formula  space group  system  method  mean atomic volume [Å³ per atom]
In$_4$AlPAs$_4$  Cm, monoclinic  +1% biaxial strain in the (001) plane  r²SCAN  26.9
AuSbO$_2$  C2/m, monoclinic  -  SevenNet-l3i5 (machine-learned potential)  17.9
Co2Pt5Ni3  C2/m  -0.8% biaxial strain in the (001) plane  EAM (force field)  12.6
Mg6BiSbN  F-43m  +1% biaxial strain in the (001) plane  r²SCAN  19.9
Ag$_3$NO$_3$Se  R3c, rhombohedral  +0.5% uniaxial strain along [1-100]  PBEsol  14.7
Zr$_3$Se$_2$  I4/mmm, tetragonal  -  HSE06+D3(BJ)  20.0
ZnAl2SnN4  Pm  -  PBEsol  11.9
Mo$_2$Re$_2$S$_7$Se  P3m1, trigonal  at 0.5 GPa  HSE06+D3(BJ)  16.7
Rb$_2$PdH$_6$  Fm$\bar{3}$m, cubic  -1% biaxial strain in the (001) plane  LDA+SOC  15.5
Ba4Zr3S10  I4/mmm  -1.5% uniaxial strain along [110]  PBEsol  25.4
Fe2Pt3Ni2  Cm  -2% biaxial strain in the (010) plane  PBEsol  12.6
CsRbO2  C2221  C2 order with 75% unlike pairs  PBEsol  23.5
Au2SnSb2  R-3m  +3% biaxial strain in the (0001) plane  HSE06  24.1
V3NbMn4  Pmmm  -  MACE-MPA-0 (machine-learned potential)  12.6
LiAgAl2Se4  I-42m  -  PBEsol  23.3
W$_3$Mo$_2$Ru$_3$  Pm, monoclinic  at 20 GPa  PBEsol  14.0